When Na2MgSnSSe3 (Cm) is calculated with MS0, the conduction-band effective mass is 0.31 m_e.
We ran r²SCAN on HfV2WO10 (P4) (remark: doubtful) and found that its conduction-band effective mass is 1.06 m_e.
When Zr2PtS4Se2 (Cm) is calculated with rev-vdW-DF2, the conduction-band effective mass is 0.65 m_e.
We ran LDA on Pb3Hg3S2Se4 (Cm) and found that its conduction-band effective mass is 0.32 m_e.